According to LDA, Ti4Si3Ge (Cmmm) (remark: doubtful: it includes the strain energy of another functional's geometry) has a relative energy E$_{rel}$ (reference: Fmmm ordering) of -6.153 meV per atom.